Simulation summary

Task: estimate the LAK on r2SCAN geometries result for an O atom (bonded to 3 In and 1 Zn; 2.89 Å from the defect) at interstitial H (charge -1; as H on metal; nearest metals Zn at 1.8 Å, In at 2.0 Å, In at 2.4 Å, Ga at 2.7 Å and Ga at 2.7 Å) in melt-quenched amorphous InGaZnO$_{4}$ (quench rate 3 K/ps) (remark: such values missed their lab check; a learned potential made the glass; usually not the lowest form at this charge).
Answer: ¹⁷O quadrupole coupling constant (C_Q) -2.15 MHz

Task: estimate the r2SCAN result for an O atom (bonded to 1 Ga and 2 Zn; 3.98 Å from the defect) at interstitial H (charge -1; as a hydroxyl; nearest metals In at 2.5 Å, In at 2.7 Å, Zn at 2.7 Å, In at 2.8 Å and Ga at 3.0 Å) in amorphous In-Ga-Zn oxide (In:Ga:Zn = 2:1:1) (remark: such values missed their lab check; a learned potential made the glass; metals trap two of the electrons, and in HSE06 such forms are almost never as stable as charge +1; includes a lasting rearrangement of the glass).
Answer: ¹⁷O quadrupole coupling constant (C_Q) 5.69 MHz and η (EFG) 0.32

Task: estimate the HSE06 on r2SCAN geometries result for an O atom (bonded to 3 In at 2.05 to 2.12 Å) in amorphous indium-gallium oxide (2:1 In:Ga) (defect-free quenched configuration #2) (remark: such values missed their lab check; a learned potential made the glass).
Answer: ¹⁷O quadrupole coupling constant (C_Q) 5.51 MHz